SrAgTiTaO6 in R3
functional: DD-r2SCANH with spin-orbit coupling
DD-r2SCANH minimum direct gap minus fundamental gap: 0.11 eV

CoVO4 in C2/m, #12
functional: r2SCAN+U
shear modulus G: 91 GPa
E-modulus: 236 GPa

AcIrO3 in Pnma
functional: DFT-HSE06
calculated smallest direct band-gap energy E_g,dir: 2.41 eV
bandgap calculated with spin–orbit coupling (SOC): 2.12 eV

Gd3NTe3 in Pnma, #62
functional: r2SCAN+rVV10
incompressibility: 51 GPa

Ti3Mo2Tc2(001) in I4/mmm, #139
functional: DFT-r2SCAN
surface energy: 2.5 J m-2

Cs4Li4Cu2Ga2Se5S3(13-1) in C2, #5
functional: DFT-r2SCAN
surface energy: 0.4 J m-2

β-WB in Cmcm, (150) surface
functional: DFT-r2SCAN
surface energy: 2.8 J m-2

PbMg2O4 in P4122
functional: DFT-HSE06
calculated band gap E_g: 2.9 eV